Computed values

Compound	Case	Theory	Remark	ETS(covered) − ETS(clean), both relative to the gas phase [eV]
the reaction AlH3(N(CH3)3)* → AlH3* + N(CH3)3* on Mo(110) precovered with 8.0 Cl per nm²	1.12 nm² cell	optB88-vdW//rev-vdW-DF2	the same calculation in rev-vdW-DF2 missed its lab check on clean surfaces' barriers; the barrier may be too high, as the path starts above the reactants' lowest state; the layer rearranges into a higher form than its reference, and a lower one may exist; the clean surface was searched harder than the layer; only an estimate, as no saddle converged	2.54
surface reaction CH3OH* → CH2OH* + H* over Ru(0001) in the presence of 2.5 adsorbed acac groups per nm²	1.59 nm² cell, acac: acetylacetonate	r2SCAN+rVV10//rev-vdW-DF2	the same calculation in rev-vdW-DF2 missed its lab check on clean surfaces' barriers; the barrier may be too high, as the path starts above the reactants' lowest state; the clean surface's cell may differ in width	0.56